Calculated properties

| compound | symmetry | system | theory | me* [mₑ] |
|---|---|---|---|---|
| InRhF6 | R-3 | - | MS2 | 1.46 |
| SrB2PtO6 | R-3, rhombohedral | -3.6% equibiaxial strain in (0001), other strain components zero | DFT (LDA) | 2.07 |
| monoclinic Ga2S3 | - | +3.6% equibiaxial strain in (001), other strain components zero | DFT-r2SCAN | 0.30 |
| C12H12N2Te2 | P-1, triclinic | - | r2SCAN+rVV10 | 1.21 |
| Mg2SiS4 | P-3m1, trigonal | ε_[11-20] = +1%, uniaxial | DFT-HSE06 | 0.32 |
| Cs2Ca2H2Cl3F | Cmcm | - | r2SCAN+SOC | 0.60 |
| SrCuSF | P4/nmm | - | PBEsol+D3(BJ) | 0.33 |
| C6F4I2 | P21/c | -1% biaxial strain in the (001) plane | rVV10 | 0.63 |
| barium yttrium lithium sulfide BaYLiS3 | P21/m, monoclinic | - | DFT-r2SCAN | 0.48 |
| AgGaSe2O8 | C2/m, monoclinic | - | TPSS | 0.42 |
| Li10SiP2Se12 | P42mc, tetragonal | ε_[100] = -1%, uniaxial | DFT-HSE06 | 0.46 |
| Sn2Cd4Se3Te3 | Cm, monoclinic | - | DFT-r2SCAN | 0.39 |